Simulation summary

compound & space group & system & theory & result \\
\hline
2H-zinc sulphide & - & biaxially strained by -2% in the (11-20) plane & PET-OMat-S+D3(BJ) (machine-learned potential) & ΔE vs. the undeformed cell 6.622 meV atom⁻¹; mean in-plane stress (negative in compression) -2.646 GPa \\
rhombohedral BaTiO3 & R3m & +1.5% biaxial strain in the (0001) plane, other dimensions held & PBEsol & ΔE vs. the undeformed cell 5.615 meV atom⁻¹; mean in-plane stress (negative in compression) 4.690 GPa \\
Ir2Sr & Fd-3m & biaxially strained by +3% in the (001) plane & PET-MAD-S 1.6 (machine-learned potential) & ΔE vs. the undeformed cell 18.09 meV atom⁻¹; mean in-plane stress (negative in compression) 4.788 GPa \\
L1₁-ordered CuPt & - & +4.5% [0001] uniaxial strain, lateral dimensions fixed & SevenNet-0 (machine-learned potential) & ΔE vs. the undeformed cell 23.17 meV atom⁻¹; σ (uniaxial, tension positive) 10.55 GPa \\
L12 trinickel silicide & - & uniaxial strain ε = -0.8% along [110] & GFN1-xTB (tight binding) & ΔE vs. the undeformed cell 0.082 meV atom⁻¹; σ (uniaxial, tension positive) -0.433 GPa \\
Ca3BN3 & P4/mmm & (001) biaxial strain, ε∥ = -3.6%, ε⊥ = 0 & SevenNet-l3i5 (machine-learned potential) & ΔE vs. the undeformed cell 22.07 meV atom⁻¹; mean in-plane stress (negative in compression) -7.152 GPa \\
fluorite-type strontium chloride & Fm-3m & biaxially strained by +3% in the (001) plane & PBEsol & ΔE vs. the undeformed cell 9.846 meV atom⁻¹; mean in-plane stress (negative in compression) 2.271 GPa \\
ZnBeSe2 & R3m & (0001) biaxial strain, ε∥ = +1.5%, ε⊥ = 0 & PET-MAD-S 1.6 (machine-learned potential) & ΔE vs. the undeformed cell 4.371 meV atom⁻¹; mean in-plane stress (negative in compression) 2.266 GPa \\
Lu & P63/mmc & +1% uniaxial strain along [0001] & PET-OMAD-S (machine-learned potential) & ΔE vs. the undeformed cell 0.743 meV atom⁻¹; σ (uniaxial, tension positive) 0.882 GPa \\
ordered Ge0.25Si0.75 & P-4m2 & shear strain of +4.5% between the [110] and [001] directions & Tersoff (force field) & ΔE vs. the undeformed cell 8.998 meV atom⁻¹; shear stress τ 3.108 GPa \\
YSeH & P-6m2 & +2.4% [11-20] uniaxial strain, lateral dimensions fixed & AM05 & ΔE vs. the undeformed cell 5.004 meV atom⁻¹; σ (uniaxial, tension positive) 4.010 GPa \\
2H-MoSSe & P63mc & +2% biaxial strain in the (0001) plane, other dimensions held & rev-vdW-DF2 & ΔE vs. the undeformed cell 10.75 meV atom⁻¹; mean in-plane stress (negative in compression) 4.551 GPa \\
Ba2N (dibarium nitride) & R-3m & shear strain of +6.75% between the [11-20] and [0001] directions & PET-MAD-S 1.6 (machine-learned potential) & ΔE vs. the undeformed cell 1.542 meV atom⁻¹; shear stress τ 0.215 GPa \\
CaC2-type barium peroxide & - & biaxially strained by +1.2% in the (001) plane & PBEsol & ΔE vs. the undeformed cell 2.243 meV atom⁻¹; mean in-plane stress (negative in compression) 2.104 GPa \\
zinc-blende CdSe & F-43m & +0.8% biaxial strain in the (001) plane & MACE-MPA-0 (machine-learned potential) & ΔE vs. the undeformed cell 0.388 meV atom⁻¹; mean in-plane stress (negative in compression) 0.256 GPa \\
ordered Ge0.75Si0.25 & P3m1 & biaxially strained by -1.5% in the (0001) plane & r²SCAN & ΔE vs. the undeformed cell 6.854 meV atom⁻¹; mean in-plane stress (negative in compression) -3.263 GPa \\